Relaxed structures from a DFT study of atomic H adsorbed on Al-terminated Al3Ti(110) precovered with 10.0 Cl per nm²

They can include metastable forms and reference structures, such as a clean host or a free molecule. Learned potentials proposed many of the starting structures, and made any amorphous part.

A slab (Al66Cl14HTi18), relaxed in rev-vdW-DF2 with the first 48 atoms held:
99
Lattice="10.842 0 0 -2.7105 12.9145 0 0 0 25" pbc="T T F"
Al 1.355 2.152 6
Al 4.066 2.152 6
Al 6.776 2.152 6
Al 9.487 2.152 6
Al -1.355 6.457 6
Al 1.355 6.457 6
Al 4.066 6.457 6
Al 6.776 6.457 6
Al -1.355 10.762 6
Al 1.355 10.762 6
Al 4.066 10.762 6
Al 6.776 10.762 6
Al 0 0 7.355
Ti 2.711 0 7.355
Al 5.421 0 7.355
Ti 8.132 0 7.355
Ti 0 4.305 7.355
Al 2.71 4.305 7.355
Ti 5.421 4.305 7.355
Al 8.132 4.305 7.355
Al 0 8.61 7.355
Ti 2.711 8.61 7.355
Al 5.421 8.61 7.355
Ti 8.131 8.61 7.355
Al 1.355 2.152 8.71
Al 4.066 2.152 8.71
Al 6.776 2.152 8.71
Al 9.487 2.152 8.71
Al -1.355 6.457 8.71
Al 1.355 6.457 8.71
Al 4.066 6.457 8.71
Al 6.776 6.457 8.71
Al -1.355 10.762 8.71
Al 1.355 10.762 8.71
Al 4.066 10.762 8.71
Al 6.776 10.762 8.71
Ti 0 0 10.066
Al 2.711 0 10.066
Ti 5.421 0 10.066
Al 8.132 0 10.066
Al 0 4.305 10.066
Ti 2.71 4.305 10.066
Al 5.421 4.305 10.066
Ti 8.132 4.305 10.066
Ti 0 8.61 10.066
Al 2.711 8.61 10.066
Ti 5.421 8.61 10.066
Al 8.131 8.61 10.066
Al 4.08 2.176 11.407
Al 6.76 2.174 11.408
Al 4.068 6.431 11.417
Al -1.346 6.481 11.44
Al 1.345 6.454 11.423
Al 6.781 6.456 11.441
Al -1.373 10.738 11.395
Al 6.789 10.741 11.408
Al 1.369 2.158 11.509
Al 9.475 2.151 11.505
Al 1.335 10.752 11.491
Al 4.077 10.758 11.493
Al 5.413 0.077 12.795
Ti 5.421 4.325 12.808
Al 8.131 4.348 12.78
Ti -0.002 4.364 12.765
Al 2.712 4.392 12.784
Al 0.004 8.529 12.772
Ti 2.711 8.56 12.76
Al 5.418 8.566 12.777
Ti 8.133 8.581 12.809
Al 8.131 12.818 12.785
Ti -0.002 12.913 12.784
Ti 5.416 12.909 12.779
Al 3.69 2.209 14.029
Al 7.116 2.182 14.04
Al -0.987 10.71 14.009
Al 6.433 10.725 14.044
Al 4.081 6.545 14.248
H 0.049 5.37 14.294
Al 6.757 6.439 14.277
Al 9.423 6.445 14.271
Al 1.424 6.578 14.28
Cl -0.006 2.873 14.808
Cl 2.696 9.943 14.813
Al 1.522 0.919 14.94
Al 9.311 0.921 14.929
Al 1.18 11.986 14.944
Al 4.214 11.96 14.912
Cl 5.408 3.264 15.256
Cl 8.156 9.664 15.255
Cl -0.035 7.407 15.938
Cl 8.136 5.537 16.01
Cl 2.709 5.599 15.976
Cl 5.451 7.35 16.015
Cl 8.114 2.082 16.439
Cl 5.427 10.792 16.413
Cl -0.011 0.092 16.479
Cl 2.706 2.084 16.455
Cl 0.015 10.864 16.49
Cl 2.728 12.795 16.482

A slab (Al66Cl14HTi18), relaxed in rev-vdW-DF2 with the first 48 atoms held:
99
Lattice="10.842 0 0 -2.7105 12.9145 0 0 0 25" pbc="T T F"
Al 1.355 2.152 6
Al 4.066 2.152 6
Al 6.776 2.152 6
Al 9.487 2.152 6
Al -1.355 6.457 6
Al 1.355 6.457 6
Al 4.066 6.457 6
Al 6.776 6.457 6
Al -1.355 10.762 6
Al 1.355 10.762 6
Al 4.066 10.762 6
Al 6.776 10.762 6
Al 0 0 7.355
Ti 2.711 0 7.355
Al 5.421 0 7.355
Ti 8.132 0 7.355
Ti 0 4.305 7.355
Al 2.71 4.305 7.355
Ti 5.421 4.305 7.355
Al 8.132 4.305 7.355
Al 0 8.61 7.355
Ti 2.711 8.61 7.355
Al 5.421 8.61 7.355
Ti 8.131 8.61 7.355
Al 1.355 2.152 8.71
Al 4.066 2.152 8.71
Al 6.776 2.152 8.71
Al 9.487 2.152 8.71
Al -1.355 6.457 8.71
Al 1.355 6.457 8.71
Al 4.066 6.457 8.71
Al 6.776 6.457 8.71
Al -1.355 10.762 8.71
Al 1.355 10.762 8.71
Al 4.066 10.762 8.71
Al 6.776 10.762 8.71
Ti 0 0 10.066
Al 2.711 0 10.066
Ti 5.421 0 10.066
Al 8.132 0 10.066
Al 0 4.305 10.066
Ti 2.71 4.305 10.066
Al 5.421 4.305 10.066
Ti 8.132 4.305 10.066
Ti 0 8.61 10.066
Al 2.711 8.61 10.066
Ti 5.421 8.61 10.066
Al 8.131 8.61 10.066
Al 1.371 2.132 11.407
Al 4.051 2.13 11.406
Al 6.793 6.48 11.396
Al 9.473 6.479 11.406
Al 6.767 10.738 11.44
Al -1.36 10.764 11.44
Al 1.354 10.79 11.418
Al 4.075 10.764 11.422
Al 6.762 2.147 11.51
Al 9.498 2.154 11.505
Al 1.343 6.462 11.493
Al 4.085 6.468 11.491
Al 2.717 4.227 12.795
Ti 0.004 4.312 12.779
Ti 5.423 4.308 12.784
Al 8.131 4.402 12.784
Ti 8.13 8.638 12.808
Al 0.002 8.654 12.778
Ti 2.71 8.66 12.759
Al 5.416 8.689 12.772
Al 2.709 12.829 12.784
Ti 0 12.897 12.808
Ti 5.423 12.856 12.766
Al 8.133 12.873 12.78
Al 1.018 2.124 14.04
Al 4.444 2.096 14.028
Al -1.016 6.494 14.042
Al 6.406 6.511 14.013
Al 1.34 10.675 14.249
Al 3.996 10.64 14.278
Al -1.335 10.779 14.276
Al 6.841 10.779 14.268
H 5.368 11.852 14.291
Cl 8.138 1.432 14.811
Cl 2.721 7.279 14.814
Al 6.611 3.386 14.941
Al 9.664 3.384 14.929
Al 4.238 5.231 14.943
Al 1.206 5.265 14.911
Cl 2.726 1.046 15.258
Cl 8.107 7.556 15.255
Cl 5.458 9.816 15.935
Cl -0.028 9.868 16.015
Cl 2.712 11.623 15.974
Cl 8.131 11.686 16.007
Cl 0.02 2.226 16.438
Cl -0.007 6.428 16.413
Cl 5.427 2.224 16.456
Cl 8.145 4.214 16.48
Cl 2.692 4.429 16.483
Cl 5.41 6.361 16.48

A slab (Al66Cl14HTi18), relaxed in rev-vdW-DF2 with the first 48 atoms held:
99
Lattice="10.842 0 0 -2.7105 12.9145 0 0 0 25" pbc="T T F"
Al 1.355 2.152 6
Al 4.066 2.152 6
Al 6.776 2.152 6
Al 9.487 2.152 6
Al -1.355 6.457 6
Al 1.355 6.457 6
Al 4.066 6.457 6
Al 6.776 6.457 6
Al -1.355 10.762 6
Al 1.355 10.762 6
Al 4.066 10.762 6
Al 6.776 10.762 6
Al 0 0 7.355
Ti 2.711 0 7.355
Al 5.421 0 7.355
Ti 8.132 0 7.355
Ti 0 4.305 7.355
Al 2.71 4.305 7.355
Ti 5.421 4.305 7.355
Al 8.132 4.305 7.355
Al 0 8.61 7.355
Ti 2.711 8.61 7.355
Al 5.421 8.61 7.355
Ti 8.131 8.61 7.355
Al 1.355 2.152 8.71
Al 4.066 2.152 8.71
Al 6.776 2.152 8.71
Al 9.487 2.152 8.71
Al -1.355 6.457 8.71
Al 1.355 6.457 8.71
Al 4.066 6.457 8.71
Al 6.776 6.457 8.71
Al -1.355 10.762 8.71
Al 1.355 10.762 8.71
Al 4.066 10.762 8.71
Al 6.776 10.762 8.71
Ti 0 0 10.066
Al 2.711 0 10.066
Ti 5.421 0 10.066
Al 8.132 0 10.066
Al 0 4.305 10.066
Ti 2.71 4.305 10.066
Al 5.421 4.305 10.066
Ti 8.132 4.305 10.066
Ti 0 8.61 10.066
Al 2.711 8.61 10.066
Ti 5.421 8.61 10.066
Al 8.131 8.61 10.066
Al 4.09 2.145 11.407
Al 6.758 2.163 11.38
Al 4.067 6.427 11.431
Al -1.359 6.489 11.415
Al 1.351 6.47 11.377
Al 6.775 6.455 11.447
Al -1.375 10.741 11.41
Al 6.79 10.745 11.413
Al 1.37 2.152 11.497
Al 9.479 2.155 11.506
Al 1.334 10.751 11.495
Al 4.075 10.755 11.492
Ti 0.038 4.385 12.749
Al 5.423 0.061 12.788
Al 2.776 4.264 12.756
Ti 5.439 4.307 12.806
Al 8.163 4.335 12.771
Al -0.015 8.535 12.778
Ti 2.698 8.545 12.763
Al 5.406 8.563 12.773
Ti 8.12 8.588 12.807
Al 8.121 12.833 12.804
Ti 0 12.909 12.779
Ti 5.42 12.91 12.799
H 1.443 4.856 13.827
Al 7.104 2.165 13.958
Al -1.012 10.712 14.043
Al 6.418 10.727 14.049
Al 3.777 2.166 14.078
Al 9.475 6.374 14.249
Al 4.076 6.504 14.247
Al 6.784 6.418 14.273
Al 1.357 6.646 14.344
Cl -0.07 2.921 14.824
Cl 2.725 9.928 14.808
Al 1.507 0.972 14.895
Al 1.187 11.961 14.909
Al 9.277 0.956 15.016
Al 4.221 11.981 14.951
Cl 5.533 3.22 15.289
Cl 8.112 9.627 15.253
Cl 8.11 5.45 15.974
Cl 2.748 5.662 16.001
Cl -0.087 7.297 16.044
Cl 5.487 7.372 15.974
Cl 2.742 2.192 16.358
Cl -0.003 10.741 16.387
Cl 0.089 0.083 16.463
Cl 5.425 10.821 16.451
Cl 2.669 12.765 16.493
Cl 8.181 1.884 16.689

A slab (Al66Cl14HTi18), relaxed in rev-vdW-DF2 with the first 48 atoms held:
99
Lattice="10.842 0 0 -2.7105 12.9145 0 0 0 25" pbc="T T F"
Al 1.355 2.152 6
Al 4.066 2.152 6
Al 6.776 2.152 6
Al 9.487 2.152 6
Al -1.355 6.457 6
Al 1.355 6.457 6
Al 4.066 6.457 6
Al 6.776 6.457 6
Al -1.355 10.762 6
Al 1.355 10.762 6
Al 4.066 10.762 6
Al 6.776 10.762 6
Al 0 0 7.355
Ti 2.711 0 7.355
Al 5.421 0 7.355
Ti 8.132 0 7.355
Ti 0 4.305 7.355
Al 2.71 4.305 7.355
Ti 5.421 4.305 7.355
Al 8.132 4.305 7.355
Al 0 8.61 7.355
Ti 2.711 8.61 7.355
Al 5.421 8.61 7.355
Ti 8.131 8.61 7.355
Al 1.355 2.152 8.71
Al 4.066 2.152 8.71
Al 6.776 2.152 8.71
Al 9.487 2.152 8.71
Al -1.355 6.457 8.71
Al 1.355 6.457 8.71
Al 4.066 6.457 8.71
Al 6.776 6.457 8.71
Al -1.355 10.762 8.71
Al 1.355 10.762 8.71
Al 4.066 10.762 8.71
Al 6.776 10.762 8.71
Ti 0 0 10.066
Al 2.711 0 10.066
Ti 5.421 0 10.066
Al 8.132 0 10.066
Al 0 4.305 10.066
Ti 2.71 4.305 10.066
Al 5.421 4.305 10.066
Ti 8.132 4.305 10.066
Ti 0 8.61 10.066
Al 2.711 8.61 10.066
Ti 5.421 8.61 10.066
Al 8.131 8.61 10.066
Al 4.11 2.146 11.334
Al 6.774 2.149 11.423
Al 4.083 6.437 11.421
Al 6.785 6.438 11.445
Al -1.355 6.482 11.413
Al 1.352 6.48 11.365
Al 6.799 10.732 11.405
Al 1.37 2.163 11.488
Al 9.482 2.156 11.533
Al 4.079 10.736 11.48
Al -1.36 10.751 11.464
Al 1.34 10.758 11.509
Al 2.785 4.318 12.703
Ti 2.707 0.049 12.825
Al 5.401 0.034 12.822
Ti 5.449 4.301 12.8
Al 8.174 4.308 12.806
Ti 0.051 4.39 12.758
Al 0.009 8.503 12.761
Ti 2.715 8.536 12.789
Al 5.441 8.54 12.767
Ti 8.14 8.581 12.803
Ti 5.396 12.855 12.781
Al 8.124 12.862 12.8
H 1.478 4.914 13.754
Al 3.809 2.223 13.867
Al 6.492 10.688 14.043
Al 7.124 2.162 14.072
Al -0.692 10.725 14.111
Al 4.08 6.425 14.239
Al 9.494 6.37 14.248
Al 6.792 6.413 14.273
Al 1.372 6.635 14.358
Al 4.114 11.692 14.818
Al 1.394 1.173 14.854
Cl 2.809 9.731 14.866
Al 9.174 0.665 14.988
Cl 0.123 3.068 14.956
Cl 8.267 9.67 15.189
Cl 5.308 3.192 15.322
Al 0.965 12.601 15.31
Cl 2.727 5.524 15.98
Cl 8.12 5.541 16.017
Cl 5.422 7.314 15.965
Cl -0.037 7.322 16.053
Cl 8.111 2.134 16.346
Cl 5.51 10.677 16.339
Cl 0.124 10.776 16.407
Cl 10.753 0.083 16.472
Cl 2.889 12.667 16.55
Cl 2.767 1.383 16.77

A slab (Al66Cl14HTi18), relaxed in rev-vdW-DF2 with the first 48 atoms held:
99
Lattice="10.842 0 0 -2.7105 12.9145 0 0 0 25" pbc="T T F"
Al 1.355 2.152 6
Al 4.066 2.152 6
Al 6.776 2.152 6
Al 9.487 2.152 6
Al -1.355 6.457 6
Al 1.355 6.457 6
Al 4.066 6.457 6
Al 6.776 6.457 6
Al -1.355 10.762 6
Al 1.355 10.762 6
Al 4.066 10.762 6
Al 6.776 10.762 6
Al 0 0 7.355
Ti 2.711 0 7.355
Al 5.421 0 7.355
Ti 8.132 0 7.355
Ti 0 4.305 7.355
Al 2.71 4.305 7.355
Ti 5.421 4.305 7.355
Al 8.132 4.305 7.355
Al 0 8.61 7.355
Ti 2.711 8.61 7.355
Al 5.421 8.61 7.355
Ti 8.131 8.61 7.355
Al 1.355 2.152 8.71
Al 4.066 2.152 8.71
Al 6.776 2.152 8.71
Al 9.487 2.152 8.71
Al -1.355 6.457 8.71
Al 1.355 6.457 8.71
Al 4.066 6.457 8.71
Al 6.776 6.457 8.71
Al -1.355 10.762 8.71
Al 1.355 10.762 8.71
Al 4.066 10.762 8.71
Al 6.776 10.762 8.71
Ti 0 0 10.066
Al 2.711 0 10.066
Ti 5.421 0 10.066
Al 8.132 0 10.066
Al 0 4.305 10.066
Ti 2.71 4.305 10.066
Al 5.421 4.305 10.066
Ti 8.132 4.305 10.066
Ti 0 8.61 10.066
Al 2.711 8.61 10.066
Ti 5.421 8.61 10.066
Al 8.131 8.61 10.066
Al 6.738 2.169 11.33
Al 4.077 2.161 11.422
Al 1.368 6.447 11.405
Al 4.077 6.426 11.419
Al 6.786 6.44 11.403
Al -1.335 6.466 11.404
Al -1.381 10.738 11.395
Al 1.375 2.164 11.492
Al 9.466 2.186 11.468
Al 1.339 10.74 11.484
Al 4.066 10.795 11.471
Al 6.786 10.776 11.518
Al 8.131 4.449 12.743
Al 0.022 0.031 12.802
Al 5.452 0.052 12.832
Ti 8.145 0.117 12.829
Ti -0.01 4.316 12.798
Ti 5.418 4.318 12.779
Al 2.699 4.357 12.784
Al 0 8.523 12.782
Al 5.466 8.512 12.779
Ti 2.711 8.581 12.8
Ti 8.175 8.556 12.761
Ti 0.03 12.868 12.779
Al 7.085 2.312 13.841
Al -1.088 10.67 14.014
Al 3.662 2.205 14.061
H 5.046 9.532 14.082
Al 1.351 6.405 14.209
Al 9.469 6.433 14.238
Al 4.085 6.467 14.231
Al 6.772 6.503 14.237
Al 6.032 10.889 14.208
Al 9.47 1.251 14.847
Al 1.301 11.682 14.8
Cl 2.566 9.707 14.922
Al 1.693 0.602 15.009
Cl -0.216 3.232 15.011
Cl 7.866 9.719 15.1
Cl 5.506 3.223 15.267
Al 4.418 12.75 15.345
Cl 8.065 5.505 15.953
Cl 2.755 5.612 15.968
Cl -0.023 7.236 15.972
Cl 5.428 7.423 15.96
Cl 2.667 2.209 16.297
Cl -0.175 10.663 16.298
Cl 0.066 0.159 16.492
Cl 5.271 10.996 16.537
Cl 2.458 12.724 16.546
Cl 8.045 1.527 16.756

A slab (Al66Cl14Ti18), relaxed in rev-vdW-DF2 with the first 48 atoms held:
98
Lattice="10.842 0 0 -2.7105 12.9145 0 0 0 25" pbc="T T F"
Al 1.355 2.152 6
Al 4.066 2.152 6
Al 6.776 2.152 6
Al 9.487 2.152 6
Al -1.355 6.457 6
Al 1.355 6.457 6
Al 4.066 6.457 6
Al 6.776 6.457 6
Al -1.355 10.762 6
Al 1.355 10.762 6
Al 4.066 10.762 6
Al 6.776 10.762 6
Al 0 0 7.355
Ti 2.711 0 7.355
Al 5.421 0 7.355
Ti 8.132 0 7.355
Ti 0 4.305 7.355
Al 2.71 4.305 7.355
Ti 5.421 4.305 7.355
Al 8.132 4.305 7.355
Al 0 8.61 7.355
Ti 2.711 8.61 7.355
Al 5.421 8.61 7.355
Ti 8.131 8.61 7.355
Al 1.355 2.152 8.71
Al 4.066 2.152 8.71
Al 6.776 2.152 8.71
Al 9.487 2.152 8.71
Al -1.355 6.457 8.71
Al 1.355 6.457 8.71
Al 4.066 6.457 8.71
Al 6.776 6.457 8.71
Al -1.355 10.762 8.71
Al 1.355 10.762 8.71
Al 4.066 10.762 8.71
Al 6.776 10.762 8.71
Ti 0 0 10.066
Al 2.711 0 10.066
Ti 5.421 0 10.066
Al 8.132 0 10.066
Al 0 4.305 10.066
Ti 2.71 4.305 10.066
Al 5.421 4.305 10.066
Ti 8.132 4.305 10.066
Ti 0 8.61 10.066
Al 2.711 8.61 10.066
Ti 5.421 8.61 10.066
Al 8.131 8.61 10.066
Al 1.372 2.133 11.407
Al 4.047 2.132 11.407
Al 6.794 6.478 11.405
Al 9.469 6.475 11.408
Al 6.781 10.736 11.424
Al -1.355 10.762 11.443
Al 1.351 10.789 11.426
Al 4.066 10.762 11.405
Al 6.756 2.146 11.491
Al 9.499 2.151 11.485
Al 1.341 6.457 11.486
Al 4.085 6.463 11.491
Al 2.713 4.228 12.791
Ti -0.001 4.303 12.781
Ti 5.42 4.306 12.783
Al 8.128 4.38 12.791
Al 0.002 8.645 12.777
Ti 2.709 8.639 12.764
Ti 8.132 8.624 12.802
Al 5.415 8.68 12.782
Al 2.715 12.841 12.781
Ti 0 12.9 12.803
Ti 5.421 12.885 12.766
Al 8.128 12.876 12.776
Al 1.016 2.118 14.039
Al 4.437 2.095 14.032
Al -1.016 6.488 14.041
Al 6.411 6.513 14.029
Al 4.065 10.759 14.222
Al 6.771 10.864 14.247
Al 1.359 10.654 14.251
Al -1.356 10.758 14.27
Cl 8.136 1.319 14.815
Cl 2.704 7.285 14.814
Al 6.608 3.387 14.929
Al 9.646 3.363 14.92
Al 1.192 5.237 14.921
Al 4.229 5.236 14.927
Cl 2.717 1.033 15.255
Cl 8.122 7.576 15.256
Cl -0.031 9.84 15.995
Cl 5.448 9.903 15.954
Cl 2.681 11.621 15.953
Cl 8.159 11.684 15.989
Cl 0.006 2.211 16.432
Cl 5.429 2.192 16.429
Cl -0.01 6.398 16.428
Cl 5.41 6.413 16.437
Cl 8.132 4.18 16.487
Cl 2.709 4.427 16.485
